First-principles data

(10-10)-oriented NiFe surface (R-3m, No. 166), 4.3 Å thin film by GGA-PBEsol => E_vac − EF 4.72 eV
(100)-oriented PbSi2C3 surface (Imm2, No. 44), 8.2 Å thin film by PET-OMat-S (machine-learned potential) => surface energy 1.92 J m⁻²
r-TiAl2, Fe_Al center (next to 6 Al and 6 Ti), sublattice concentration 1/16 by DFT-LDA => ΔE_sub 0.52 eV
Au2As2P (C2/m, No. 12) by HSE (remark: doubtful: it includes the strain energy of another functional's geometry) => mixing energy relative to Au2P3 and Au2As3 in the C2/m structure 48.94 meV/atom
(010)-oriented Ge2N2O surface (Cmc21, No. 36), 11.7 Å thin film by GGA-PBE => IP 6.62 eV
VAlO3 (R-3, No. 148) by r²SCAN (remark: doubtful) => near-Fermi-level density of states (DOS, window half-width ≈ 0.4 eV) 0.224 states/eV per atom, spin polarization near the Fermi level 100 %
InGaAlAs3 (Imm2), (100) surface, 4.1 Å film by HSE06@PBE => IP 5.54 eV
(010)-oriented orthorhombic magnesium silicon nitride surface, 16.2 Å thin film by LAK => IP 5.71 eV
6H-silicon carbide by HSE => calculated largest eigenvalue gap in the neighborhood of the Fermi level 2.932 eV, calculated electronic gap between occupied and empty levels 2.932 eV; vs experiment: band gap 3.03 eV (6H, 0 K, indirect)
ordered Sn0.5Ge0.5O2 (P-421m, No. 113) by GGA-PBEsol => volume 10.8 Å³ per atom
Cd2ZnTe3 (Imm2), (010) surface, 20.2 Å film by RPBE => calculated bandgap energy 1.14 eV
LaPd2Sb2 (P4/nmm), neutral Sb vacancy (4-fold site), 30-atom cell, from the pure elements by r2SCAN+rVV10 (remark: doubtful: it includes the strain energy of another functional's geometry) => ΔEf 1.38 eV
Hf2Ti4C3N3 (Cm, No. 8), V_C^{0} center (next to 1 Hf and 5 Ti), 36 atoms per supercell by GGA-PBEsol => near-Fermi-level density of states (DOS, window half-width ≈ 0.4 eV) 0.286 states/eV per atom
ordered Sr0.75Ca0.25Si2 (C222, No. 21) by PET-OMAD-S (machine-learned potential) => volume 21.5 Å³ per atom
RbTiPBr2 (P-6m2, No. 187), Ti_P^{0} center, 35 atoms per supercell by GGA-PBEsol => near-Fermi-level density of states (DOS, window half-width ≈ 0.4 eV) 0.433 states/eV per atom
Pt3Ge2 (Cmcm, No. 63) by PW91 (remark: doubtful: it includes the strain energy of another functional's geometry) => E_f -0.40 eV per atom